Formula; Case; Method; Remark; Log10 of the binding constant at 25 °C
the aqueous equilibrium [In(H2O)6]³⁺ + C6H5O7³⁻ ⇌ [In(C6H5O7)(H2O)4] + 2 H2O; ligand, in any protonation state: citrate; r2SCAN-D4/SMD//B3LYP-D4 with 12 explicit outer waters; "the same calculation in ωB97M-V/SMD missed its lab check; the method's mean absolute error on like measurements is 1.9 log units"; 15.3
reaction [Fe(H2O)6]³⁺ + C3H4N2 ⇌ [Fe(C3H4N2)(H2O)5]³⁺ + H2O in aqueous solution; ligand, in any protonation state: pyrazole; LC-ωPBE-D3(BJ)/SMD//B3LYP-D4 with no outer waters; "the same calculation in ωB97M-V/SMD missed its lab check; the method's mean absolute error on like measurements is 8.8 log units"; 4.4